Calculated properties

Compound	System	Method	Remark	Result
amorphous In-Ga-Zn oxide (In:Ga:Zn = 2:3:1)	Ga atom (bonded to 4 O; 3.30 Å from the defect) at an O vacancy with one H 3.0 Å away (charge -1; as H on metal; the missing O was bonded to 2 Ga and 1 Zn; the metals nearest to the vacant site are Zn at 1.8 Å, In at 2.0 Å, In at 2.5 Å, Ga at 3.3 Å and Ga at 3.5 Å)	HSE06 on r²SCAN geometries	such values missed their lab check; a learned potential made the glass; metals trap two of the electrons, and in HSE06 such forms are almost never as stable as charge +1; includes a lasting rearrangement of the glass	quadrupole coupling C_Q of ⁷¹Ga 21.1 MHz
amorphous ternary oxide containing gallium and zinc in a mole ratio of 2 to 1	Ga atom (bonded to 4 O at 1.81 to 1.85 Å), melt-quench model no. 5, without defects	r²SCAN with semicore states	such values missed their lab check; a learned potential made the glass	quadrupole coupling C_Q of ⁷¹Ga 7.0 MHz
amorphous In-Ga-Zn oxide (In:Ga:Zn = 1:4:1)	Ga atom (bonded to 4 O at 1.78 to 1.87 Å) (the lower in coupling of 2 such), defect-free, quenched sample 5	r²SCAN with semicore states	such values missed their lab check; a learned potential made the glass	quadrupole coupling C_Q of ⁷¹Ga -23.2 MHz
amorphous ternary oxide containing indium and gallium in a mole ratio of 1 to 1	Ga atom (bonded to 4 O; 3.35 Å from the defect) at an O vacancy holding one H (charge -1; as H on metal; the missing O was bonded to 3 In and 1 Ga; nearest metals Ga at 1.5 Å, In at 2.4 Å, In at 2.4 Å, In at 2.5 Å and Ga at 3.6 Å)	r2SCAN	such values missed their lab check; a learned potential made the glass; it may ionize in a larger cell; metals trap two of the electrons, and in HSE06 such forms are almost never as stable as charge +1	quadrupole coupling C_Q of ⁷¹Ga 10.4 MHz; field-gradient asymmetry η 0.08
amorphous Ga₂O₃	Ga atom (with a share of the trapped electrons; neighbours O at 1.85, 1.87 and 1.90 Å; nearest metal Ga at 2.44 Å; 3.36 Å from the defect) at interstitial H (charge -1; as a hydroxyl; nearest metals Ga at 2.4 Å, Ga at 2.6 Å, Ga at 3.0 Å, Ga at 3.4 Å and Ga at 3.4 Å)	r2SCAN	such values missed their lab check; a learned potential made the glass; metals trap two of the electrons; includes a lasting rearrangement of the glass	quadrupole coupling C_Q of ⁷¹Ga -22.7 MHz; field-gradient asymmetry η 0.67
amorphous InGaZnO₄	Ga atom (bonded to 4 O; 3.26 Å from the defect) at interstitial H (charge -1; as H on metal; nearest metals In at 1.8 Å, In at 2.2 Å, Zn at 2.4 Å, Ga at 3.1 Å and Ga at 3.3 Å)	r2SCAN	such values missed their lab check; a learned potential made the glass; usually not the lowest form at this charge; includes a lasting rearrangement of the glass	quadrupole coupling C_Q of ⁷¹Ga 16.7 MHz; field-gradient asymmetry η 0.86
amorphous ternary oxide containing indium and gallium in a mole ratio of 1 to 5	Ga atom (bonded to 4 O and 1 H; to 4 O without the defect; 1.82 Å from the defect) at an O vacancy with two H 3.9 and 4.1 Å away (charge 0; as two H on metals; the missing O was bonded to 3 Ga; the metals nearest to the vacant site are Ga at 2.1 Å, Ga at 2.1 Å, Ga at 2.8 Å, Ga at 2.9 Å and Ga at 2.9 Å)	HSE06 on r²SCAN geometries	such values missed their lab check; a learned potential made the glass; includes a lasting rearrangement of the glass	quadrupole coupling C_Q of ⁷¹Ga -21.8 MHz
amorphous In-Ga-Zn-O (In:Ga:Zn = 2:1:1)	Ga atom (bonded to 4 O at 1.81 to 1.86 Å), melt-quench model no. 8, without defects	r²SCAN with semicore states	such values missed their lab check; a learned potential made the glass	quadrupole coupling C_Q of ⁷¹Ga 21.9 MHz
amorphous ternary oxide containing gallium and zinc in a mole ratio of 5 to 1	Ga atom (bonded to 5 O; to 6 O without the defect; 2.39 Å from the defect) at interstitial H (charge -1; as a hydroxyl; nearest metals Zn at 2.3 Å, Ga at 2.3 Å, Ga at 2.4 Å, Ga at 2.7 Å and Ga at 3.0 Å)	LAK on r²SCAN geometries	such values missed their lab check; a learned potential made the glass; metals trap two of the electrons; includes a lasting rearrangement of the glass	quadrupole coupling C_Q of ⁷¹Ga -16.8 MHz
amorphous ternary oxide containing indium and gallium in a mole ratio of 1 to 2	Ga atom (neighbours O at 1.80, 1.83 and 2.02 Å; H at 1.55 Å; nearest metal In at 2.99 Å; 1.55 Å from the defect) at an O vacancy holding two H (charge 0; as two H on metals; the missing O was bonded to 2 Ga; nearest metals Ga at 1.7 Å, Ga at 1.9 Å, Ga at 2.6 Å, In at 3.4 Å and In at 3.5 Å)	r2SCAN	such values missed their lab check; a learned potential made the glass; includes a lasting rearrangement of the glass	quadrupole coupling C_Q of ⁷¹Ga 37.6 MHz; field-gradient asymmetry η 0.61
amorphous ternary oxide containing gallium and zinc in a mole ratio of 1 to 1	Ga atom (bonded to 4 O; 2.16 Å from the defect) at an O vacancy (charge +2; the missing O was bonded to 2 Ga and 1 Zn; nearest metals Zn at 1.6 Å, Ga at 2.2 Å, Ga at 2.6 Å, Zn at 3.2 Å and Ga at 3.3 Å)	r2SCAN	such values missed their lab check; a learned potential made the glass; includes a lasting rearrangement of the glass	quadrupole coupling C_Q of ⁷¹Ga 21.0 MHz; field-gradient asymmetry η 0.35
amorphous In-Ga-Zn-O (In:Ga:Zn = 3:1:1)	Ga atom (bonded to 4 O; 3.90 Å from the defect) at an O vacancy holding one H (charge +1; as H on metal; the missing O was bonded to 4 In; nearest metals In at 2.1 Å, In at 2.2 Å, In at 2.6 Å, In at 2.6 Å and In at 3.7 Å)	LAK on r²SCAN geometries	such values missed their lab check; a learned potential made the glass; the sign means little, as η is near 1	quadrupole coupling C_Q of ⁷¹Ga -24.8 MHz